Simulation summary

When BiRuO3 (Pm-3m, #221) is calculated with vdW-DF, the near-Fermi-level density of states (DOS, window half-width ≈ 0.4 eV) is 0.832 states/eV per atom.
When ReWNb2Te8 (Pmm2, #25) is calculated with N12, the near-Fermi-level density of states (DOS, window half-width ≈ 0.4 eV) is 0.578 states/eV per atom.
When Fe2TeS6 (P4_2/mnm, #136) is calculated with r²SCAN, the near-Fermi-level density of states (DOS, window half-width ≈ 0.4 eV) is 0.430 states/eV per atom, the spin polarisation near the Fermi level is 13.03 % and the largest local spin magnetic moment μ_spin is 2.767 μ_B.
We ran HSE on AlIn5N3As3 (P3m1, #156) and found that its near-Fermi-level density of states (DOS, window half-width ≈ 0.4 eV) is 0.061 states/eV per atom.
We ran r²SCAN on Ni6PdPt2Fe3 (Pmm2, #25) (at a pressure of 5 GPa) and found that its near-Fermi-level density of states (DOS, window half-width ≈ 0.4 eV) is 0.654 states/eV per atom, its spin polarisation near the Fermi level is -57.20 % and its largest local spin magnetic moment μ_spin is 3.307 μ_B.
We ran r²SCAN on PbSnPd6Cd4 (C2/m, #12) and found that its near-Fermi-level density of states (DOS, window half-width ≈ 0.4 eV) is 0.366 states/eV per atom.
When GaIn5P2As4 (P4mm, #99) (at a pressure of 4.5 GPa) is calculated with WC, the near-Fermi-level density of states (DOS, window half-width ≈ 0.4 eV) is 0.459 states/eV per atom.
When Pd4RuFe3Sc8 (I4/mmm, #139) (ε_[001] = +0.5%, uniaxial) is calculated with GGA-PBEsol, the near-Fermi-level density of states (DOS, window half-width ≈ 0.4 eV) is 0.473 states/eV per atom, the energy relative to the unstrained structure is 0.221 meV atom⁻¹ and the uniaxial stress (tension positive) is 0.828 GPa.
When Mg2Hg5S7 (R-3m, #166) is calculated with GGA-PBEsol (remark: doubtful), the near-Fermi-level density of states (DOS, window half-width ≈ 0.4 eV) is 0.307 states/eV per atom.
We ran vdW-DF-cx on Au8AgSn2 (C2/m) (-1.5% uniaxial strain along [100]) and found that its near-Fermi-level density of states (DOS, window half-width ≈ 0.4 eV) is 0.293 states/eV per atom.
We ran vdW-DF3-opt2 on C8H6N2O2Te4 (P-1) and found that its near-Fermi-level density of states (DOS, window half-width ≈ 0.4 eV) is 0.099 states/eV per atom.
When Pt2La8Se2TeS3 (C2/m, #12) (biaxial ε∥ = -0.75%, (100) plane) is calculated with GGA-PBEsol, the near-Fermi-level density of states (DOS, window half-width ≈ 0.4 eV) is 0.636 states/eV per atom, the energy relative to the unstrained structure is 1.615 meV atom⁻¹ and the mean in-plane normal stress in the tension-positive convention is -1.408 GPa.
We ran r²SCAN on C14 Laves phase Re2U (under uniaxial strain of +3% in the [0001] direction, other dimensions fixed) and found that its near-Fermi-level density of states (DOS, window half-width ≈ 0.4 eV) is 1.699 states/eV per atom and its uniaxial stress (tension positive) is 9.136 GPa.
When FeCo2Ni9 (P4/mmm) (at 4 GPa) is calculated with GGA-PBEsol, the near-Fermi-level density of states (DOS, window half-width ≈ 0.4 eV) is 1.234 states/eV per atom, the spin polarisation near the Fermi level is -68.61 %, the largest local spin magnetic moment μ_spin is 2.736 μ_B, the magnetocrystalline anisotropy energy (MAE, easy axis positive) is -0.023 meV atom⁻¹, the MAE per unit volume (positive for easy-axis anisotropy) is -0.356 MJ/m³ and the orbital moment m_orb of the most strongly magnetic element is 0.051 μ_B.
When CuInSbSe4 (Imma) (on the lattice of CuInSbS4) is calculated with PBEsol+D3(BJ), the near-Fermi-level density of states (DOS, window half-width ≈ 0.4 eV) is 0.269 states/eV per atom.
When Sn3Ag3Y3SrBa2 (Imm2, #44) (biaxial ε∥ = -1%, (100) plane) is calculated with GGA-PBEsol, the near-Fermi-level density of states (DOS, window half-width ≈ 0.4 eV) is 0.594 states/eV per atom, the energy relative to the unstrained structure is 1.363 meV atom⁻¹ and the mean in-plane normal stress in the tension-positive convention is -0.759 GPa.
We ran GGA-PBEsol on Sn4Cu3Ag9 (Pm, #6) (biaxial ε∥ = -1.5%, (010) plane) and found that its near-Fermi-level density of states (DOS, window half-width ≈ 0.4 eV) is 0.242 states/eV per atom and its mean in-plane normal stress in the tension-positive convention is -2.397 GPa.
We ran GGA-PBEsol on TiAlB4 (P6/mmm) (+3% biaxial strain in the (11-20) plane) and found that its near-Fermi-level density of states (DOS, window half-width ≈ 0.4 eV) is 0.214 states/eV per atom, its energy relative to the unstrained structure is 24.83 meV atom⁻¹ and its mean in-plane normal stress in the tension-positive convention is 14.87 GPa.
When Sn3V2S6Se4 (P3m1, #156) is calculated with LDA (remark: doubtful: the cells may differ in a second way, such as a distortion that only some of them made, so their differences needn't come from the stated change), the near-Fermi-level density of states (DOS, window half-width ≈ 0.4 eV) is 0.411 states/eV per atom.
We ran rVV10 on WMoTi4Se2Te10 (Cm, #8) (ε_[010] = -1%, uniaxial) and found that its near-Fermi-level density of states (DOS, window half-width ≈ 0.4 eV) is 0.804 states/eV per atom, its energy relative to the unstrained structure is 0.508 meV atom⁻¹ and its uniaxial stress (tension positive) is -0.701 GPa.
When Zn6NiMn (I4/mmm, #139) (at a pressure of 12 GPa) is calculated with LDA, the near-Fermi-level density of states (DOS, window half-width ≈ 0.4 eV) is 0.392 states/eV per atom and the largest local spin magnetic moment μ_spin is 1.994 μ_B.
When W8NbTa2 (C2/m, #12) (at a pressure of 3 GPa) is calculated with GGA-PBEsol, the near-Fermi-level density of states (DOS, window half-width ≈ 0.4 eV) is 0.417 states/eV per atom.
We ran BEEF-vdW on AuGeSb (P2_13, #198) and found that its near-Fermi-level density of states (DOS, window half-width ≈ 0.4 eV) is 0.464 states/eV per atom.
When Bi2Zn2InTl (Cm, #8) is calculated with r²SCAN, the near-Fermi-level density of states (DOS, window half-width ≈ 0.4 eV) is 0.381 states/eV per atom.